Task: estimate the DFT-PBEsol result for Bi2 F1 In1 O4 (space group C2/m, No. 12) (under biaxial strain of +0.8% in the (001) plane).
Answer: E_onset (α = 10 μm⁻¹) 3.276 eV, reflectance R at λ = 589 nm 21.41 %, index of refraction at 589 nm 2.722, imaginary refractive index (589 nm) 0.002, index of refraction at 193 nm 2.111 and imaginary refractive index (193 nm) 1.670

Q: What does M05 give for Ag1 Cl6 Cs2 Rh1 (space group Fm-3m, No. 225)?
A: The E_onset (α = 10 μm⁻¹) is 4.404 eV, the reflectance R at λ = 589 nm is 11.83 %, the index of refraction at 589 nm is 2.049, the imaginary refractive index (589 nm) is 0.000, the index of refraction at 193 nm is 1.508 and the imaginary refractive index (193 nm) is 0.420.